{"formula": "MnAs2", "sg": "Pnnm", "xc": "r²SCAN", "magnetization M [μB per atom]": 0.3}
{"formula": "HfFe₅ intermetallic", "sg": "F4̄3m, No. 216", "case": "+3.6% uniaxial strain parallel to [110]", "xc": "OFR2", "magnetization M [μB per atom]": 1.9}
{"formula": "GdCoSi (gadolinium cobalt silicide)", "sg": "P4/nmm, No. 129", "xc": "SOGGA", "magnetization M [μB per atom]": 2.4}
{"formula": "FeCuC5N6O", "sg": "I4mm", "case": "-2.4% biaxial strain in the (001) plane", "xc": "r2SCAN+rVV10", "magnetization M [μB per atom]": 0.1}
{"formula": "AgMnInTe3", "sg": "P1", "xc": "MVS", "magnetization M [μB per atom]": 0.0}
{"formula": "ruthenium monosilicide", "sg": "P4/nmm, No. 129", "case": "same cell size and shape as PtSi", "xc": "r²SCAN", "magnetization M [μB per atom]": 0.3}
{"formula": "manganese disilicide", "sg": "Fm3̄m, No. 225", "xc": "LDA", "magnetization M [μB per atom]": 0.3}
{"formula": "Ge₂NiCl₆", "sg": "P3̄, No. 147", "xc": "r2SCAN+rVV10", "magnetization M [μB per atom]": 0.2}
{"formula": "Zn3CoN", "sg": "P4/mmm", "xc": "r2SCAN+rVV10", "magnetization M [μB per atom]": 0.2}
{"formula": "CoNi₂Ga intermetallic", "sg": "P4/mmm, No. 123", "case": "-2% uniaxial strain parallel to [001]", "xc": "r2SCAN+rVV10", "magnetization M [μB per atom]": 0.5}
{"formula": "MnNbVO₆ (manganese niobium vanadium oxide)", "sg": "P1, No. 1", "case": "same cell size and shape as CuNbVO₆", "xc": "HSE06", "magnetization M [μB per atom]": 0.6}
{"formula": "MnCoNi₃ intermetallic", "sg": "Cm, No. 8", "xc": "GGA-PBEsol", "magnetization M [μB per atom]": 0.6}
{"formula": "VS2", "sg": "P63mc", "xc": "TM", "magnetization M [μB per atom]": 0.3}
{"formula": "FePtRhGe (iron platinum rhodium germanide)", "sg": "F4̄3m, No. 216", "xc": "HSE06", "remark": "doubtful: the run may have ended in a false, metastable or unconverged electronic or spin state", "magnetization M [μB per atom]": 1.0}
{"formula": "NiMn intermetallic", "sg": "R3̄m, No. 166", "xc": "GGA-PBEsol", "magnetization M [μB per atom]": 0.1}
{"formula": "ordered Pt₄NiZn₀.₅Hg₀.₅", "sg": "I4/mmm, No. 139", "xc": "vdW-DF2", "magnetization M [μB per atom]": 0.2}